Simulation summary

Compound, Case, Theory, Remark, Result
gaseous MeN=CH2, name: N-methylmethanimine, binary-encounter-Bethe (BEB) theory on Hartree-Fock orbitals with an ωB97M-V threshold, -, peak electron-impact TICS 7.23 Å²
gaseous RhH, name: rhodium monohydride, binary-encounter-Bethe (BEB) theory on Hartree-Fock orbitals with an ωB97M-V threshold, not checked against measurements; Hartree-Fock's electronic state may differ from DFT's, peak electron-impact TICS 6.45 Å²; energy of the electron-impact ionisation cross-section maximum 70 eV
gaseous LiMe, name: methyllithium, binary-encounter-Bethe (BEB) theory on Hartree-Fock orbitals with an ωB97M-V threshold, not checked against measurements, peak electron-impact TICS 6.31 Å²; energy of the electron-impact ionisation cross-section maximum 55 eV
gaseous GeMeBr, name: bromo(methyl)germanium, binary-encounter-Bethe (BEB) theory on Hartree-Fock orbitals with an ωB97M-V threshold, not checked against measurements, peak electron-impact TICS 10.8 Å²; energy of the electron-impact ionisation cross-section maximum 60 eV
gaseous RuH(CO)3, name: tricarbonylhydridoruthenium, binary-encounter-Bethe (BEB) theory on Hartree-Fock orbitals with an ωB97M-V threshold, not checked against measurements; Hartree-Fock's electronic state may differ from DFT's, peak electron-impact TICS 13.0 Å²; energy of the electron-impact ionisation cross-section maximum 90 eV
gaseous Et2O, name: diethyl ether, binary-encounter-Bethe (BEB) theory on Hartree-Fock orbitals with an ωB97M-V threshold, -, peak electron-impact TICS 12.3 Å²
gaseous VCp, name: (cyclopentadienyl)vanadium, binary-encounter-Bethe (BEB) theory on Hartree-Fock orbitals with an ωB97M-V threshold, not checked against measurements; Hartree-Fock's electronic state may differ from DFT's, peak electron-impact TICS 14.8 Å²; energy of the electron-impact ionisation cross-section maximum 68 eV
gaseous BH2(NMe2), name: (dimethylamino)borane, binary-encounter-Bethe (BEB) theory on Hartree-Fock orbitals with an ωB97M-V threshold, not checked against measurements, peak electron-impact TICS 10.0 Å²; energy of the electron-impact ionisation cross-section maximum 76 eV
gaseous ZnEt2(AsH3), name: (arsine)diethylzinc, binary-encounter-Bethe (BEB) theory on Hartree-Fock orbitals with an ωB97M-V threshold, not checked against measurements, peak electron-impact TICS 19.5 Å²; energy of the electron-impact ionisation cross-section maximum 70 eV
gaseous ZrF4(NH3), name: amminetetrafluorozirconium, binary-encounter-Bethe (BEB) theory on Hartree-Fock orbitals with an ωB97M-V threshold, not checked against measurements; Hartree-Fock's electronic state may differ from DFT's, peak electron-impact TICS 9.60 Å²; energy of the electron-impact ionisation cross-section maximum 114 eV
gaseous Mo(vinyl)F5, name: pentafluoro(vinyl)molybdenum, binary-encounter-Bethe (BEB) theory on Hartree-Fock orbitals with an ωB97M-V threshold, not checked against measurements; Hartree-Fock's electronic state may differ from DFT's, peak electron-impact TICS 12.0 Å²; energy of the electron-impact ionisation cross-section maximum 110 eV
gaseous OCH3, name: methoxy radical, binary-encounter-Bethe (BEB) theory on Hartree-Fock orbitals with an ωB97M-V threshold, -, peak electron-impact TICS 4.13 Å²
gaseous GaCl2, name: gallium dichloride, binary-encounter-Bethe (BEB) theory on Hartree-Fock orbitals with an ωB97M-V threshold, -, peak electron-impact TICS 9.04 Å²
gaseous MoO2Cl(OtBu), name: (tert-butoxo)chlorodioxomolybdenum, binary-encounter-Bethe (BEB) theory on Hartree-Fock orbitals with an ωB97M-V threshold, not checked against measurements; Hartree-Fock's electronic state may differ from DFT's, peak electron-impact TICS 19.6 Å²; energy of the electron-impact ionisation cross-section maximum 86 eV
gaseous La(SMe)3, name: tris(methanethiolato)lanthanum, binary-encounter-Bethe (BEB) theory on Hartree-Fock orbitals with an ωB97M-V threshold, not checked against measurements; Hartree-Fock's electronic state may differ from DFT's, peak electron-impact TICS 25.4 Å²; energy of the electron-impact ionisation cross-section maximum 64 eV
gaseous SiH2(NCO), name: dihydrido(isocyanato)silicon, binary-encounter-Bethe (BEB) theory on Hartree-Fock orbitals with an ωB97M-V threshold, not checked against measurements, peak electron-impact TICS 7.76 Å²; energy of the electron-impact ionisation cross-section maximum 78 eV
gaseous B(NHMe)3, name: tris(methylamino)borane, binary-encounter-Bethe (BEB) theory on Hartree-Fock orbitals with an ωB97M-V threshold, not checked against measurements, peak electron-impact TICS 17.6 Å²; energy of the electron-impact ionisation cross-section maximum 76 eV
gaseous LuF3, name: lutetium trifluoride, binary-encounter-Bethe (BEB) theory on Hartree-Fock orbitals with an ωB97M-V threshold, not checked against measurements; its ionization threshold is unsure; Hartree-Fock's electronic state may differ from DFT's, peak electron-impact TICS 6.62 Å²; energy of the electron-impact ionisation cross-section maximum 126 eV
gaseous ZrF(NH2), name: amidofluorozirconium, binary-encounter-Bethe (BEB) theory on Hartree-Fock orbitals with an ωB97M-V threshold, not checked against measurements; Hartree-Fock's electronic state may differ from DFT's; a ground state's spin is unsure, peak electron-impact TICS 8.42 Å²; energy of the electron-impact ionisation cross-section maximum 75 eV
gaseous [TaCl5]2, name: tantalum pentachloride dimer, binary-encounter-Bethe (BEB) theory on Hartree-Fock orbitals with an ωB97M-V threshold, not checked against measurements; Hartree-Fock's electronic state may differ from DFT's, peak electron-impact TICS 35.7 Å²; energy of the electron-impact ionisation cross-section maximum 74 eV
gaseous VI3, name: vanadium triiodide, binary-encounter-Bethe (BEB) theory on Hartree-Fock orbitals with an ωB97M-V threshold, not checked against measurements; its ionization threshold is unsure; Hartree-Fock's electronic state may differ from DFT's, peak electron-impact TICS 18.1 Å²; energy of the electron-impact ionisation cross-section maximum 56 eV
gaseous Ta(OEt), name: ethoxotantalum, binary-encounter-Bethe (BEB) theory on Hartree-Fock orbitals with an ωB97M-V threshold, not checked against measurements; Hartree-Fock's electronic state may differ from DFT's, peak electron-impact TICS 12.6 Å²; energy of the electron-impact ionisation cross-section maximum 67 eV
gaseous InMe3(CO), name: carbonyltrimethylindium, binary-encounter-Bethe (BEB) theory on Hartree-Fock orbitals with an ωB97M-V threshold, not checked against measurements, peak electron-impact TICS 16.1 Å²; energy of the electron-impact ionisation cross-section maximum 76 eV
gaseous CF3Br, name: bromotrifluoromethane, binary-encounter-Bethe (BEB) theory on Hartree-Fock orbitals with an ωB97M-V threshold, not checked against measurements, peak electron-impact TICS 7.62 Å²; energy of the electron-impact ionisation cross-section maximum 95 eV
gaseous SiOCl(OH), name: chloro(hydroxo)oxosilicon, binary-encounter-Bethe (BEB) theory on Hartree-Fock orbitals with an ωB97M-V threshold, not checked against measurements, peak electron-impact TICS 8.51 Å²; energy of the electron-impact ionisation cross-section maximum 84 eV
gaseous SbCl2I, name: dichloroiodoantimony, binary-encounter-Bethe (BEB) theory on Hartree-Fock orbitals with an ωB97M-V threshold, not checked against measurements, peak electron-impact TICS 15.2 Å²; energy of the electron-impact ionisation cross-section maximum 61 eV
gaseous GaClI2, name: chlorodiiodogallium, binary-encounter-Bethe (BEB) theory on Hartree-Fock orbitals with an ωB97M-V threshold, not checked against measurements, peak electron-impact TICS 15.4 Å²; energy of the electron-impact ionisation cross-section maximum 60 eV
gaseous SnCl2(NHMe2), name: dichloro(dimethylamine)tin, binary-encounter-Bethe (BEB) theory on Hartree-Fock orbitals with an ωB97M-V threshold, not checked against measurements, peak electron-impact TICS 17.9 Å²; energy of the electron-impact ionisation cross-section maximum 68 eV
gaseous TeOF4, name: tetrafluorooxotellurium, binary-encounter-Bethe (BEB) theory on Hartree-Fock orbitals with an ωB97M-V threshold, not checked against measurements, peak electron-impact TICS 8.03 Å²; energy of the electron-impact ionisation cross-section maximum 115 eV
gaseous W(iPr)Cl5, name: pentachloro(isopropyl)tungsten, binary-encounter-Bethe (BEB) theory on Hartree-Fock orbitals with an ωB97M-V threshold, not checked against measurements; Hartree-Fock's electronic state may differ from DFT's, peak electron-impact TICS 26.6 Å²; energy of the electron-impact ionisation cross-section maximum 74 eV
gaseous Si(tBu)Cl2, name: (tert-butyl)dichlorosilicon, binary-encounter-Bethe (BEB) theory on Hartree-Fock orbitals with an ωB97M-V threshold, not checked against measurements, peak electron-impact TICS 19.3 Å²; energy of the electron-impact ionisation cross-section maximum 72 eV
gaseous RhF5, name: rhodium pentafluoride, binary-encounter-Bethe (BEB) theory on Hartree-Fock orbitals with an ωB97M-V threshold, not checked against measurements; its ionization threshold is unsure; Hartree-Fock's electronic state may differ from DFT's, peak electron-impact TICS 8.04 Å²; energy of the electron-impact ionisation cross-section maximum 129 eV